DFT results

crystal; symmetry; case; functional; remark; substitutional energy [eV]
C14 Laves phase KAg2; -; lanthanum-on-potassium substitution, 1 in 12; HSE06; doubtful; -0.56
tetragonal GaPSe4; P-42c; sulfur-on-selenium substitution, 1 in 32; LDA; doubtful: it includes the strain energy of another functional's geometry; -0.35
KLa2TaO6; C2/m; F substituting for O (site 1 of 4), 1 in 24; r²SCAN; -; 0.30
Ru2Al3; I4/mmm; Cu substituting for Al (next to 6 Al and 8 Ru), 1 in 15; HSE06; doubtful: it includes the strain energy of another functional's geometry; 2.65
tetragonal CdZnSi2As4; I-4; gold-on-zinc substitution, 1 in 8; HSE06; -; 1.43
triclinic BiTe2Br4; P-1; iodine-on-tellurium substitution (site 2 of 2), 1 in 8; r2SCAN+D3(BJ); -; 0.09
WC-type NbN; -; antimony-on-niobium substitution, 1 in 18; r2SCAN+SOC; doubtful: it includes the strain energy of another functional's geometry; 5.81
La8As3PS4; R-3m; Se substituting for S (site 2 of 2), 1 in 8; HSE06; doubtful: it includes the strain energy of another functional's geometry; 0.28
SnSi3; P3m1; Sb substituting for Si (site 3 of 9), 1 in 27; LDA; doubtful: it includes the strain energy of another functional's geometry; 0.65
FeGe2; I4/mcm; Sb substituting for Ge, 1 in 16; PET-OMat-S (machine-learned potential); -; 0.53
monoclinic Sr5CaZn6; C2/m; hafnium-on-strontium substitution (site 3 of 3), 1 in 15; mBEEF; doubtful: it includes the strain energy of another functional's geometry; 0.68
orthorhombic TaNb2WS8; Pmm2; bromine-on-sulfur substitution (next to 1 Nb and 2 Ta), 1 in 16; optB88-vdW; doubtful: it includes the strain energy of another functional's geometry; -0.34
Ir2Si; Pnma; Zn substituting for Si, 1 in 8; r²SCAN; -; 1.39
orthorhombic Ba4Mg3; Cmmm; lead-on-magnesium substitution, 1 in 12; PET-OMAD-S (machine-learned potential); -; -0.97
monoclinic Bi2S3O12; C2/c; silver-on-bismuth substitution, 1 in 4; PBEsol; -; 4.90
trigonal GaAl3B2As6; P3m1; germanium-on-arsenic substitution (site 3 of 6), 1 in 24; r²SCAN; -; 1.95